DFT results

SrPdPO6 (space group P312) by PBEsol (remark: doubtful: the average over energy may be far from the value at the Fermi level itself, and can even change the other way) → N(E) within ~0.2 eV of EF 0.602 states/eV per atom
MnTeS2 (space group R-3m), -2% biaxial strain in the (0001) plane by PBEsol (remark: doubtful) → magnetocrystalline anisotropy K per atom (K > 0 for an easy axis) -0.119 meV atom⁻¹
Rb2NbCl6 (space group No. 225) by LDA → calculated energy band gap 0.0 eV
Mo3GeSi5 (space group No. 107) by r2SCAN → N(E) within ~0.2 eV of EF 0.073 states/eV per atom
Ba2IrAu (space group No. 160), -2.4% biaxial strain in the (0001) plane by mTASK → avg. Fermi velocity vF 2.577 10⁵ m/s
HfZr2O (space group No. 5), at 6 GPa by optB88-vdW → calculated energy band gap 0.0 eV
BaSrTl2I6 (space group R3), +4.5% uniaxial strain along [0001] by PBE0 → onset energy of strong light absorption (abs. coeff. 10/μm) 5.140 eV, R at 589 nm 9.971 %, n(589 nm) 1.923, extinction coefficient at 589 nm 0.000, n(193 nm) 2.274, extinction coefficient at 193 nm 1.458
PdCu2Si (space group No. 139) by r2SCAN → cell volume per atom 13 Å^3/atom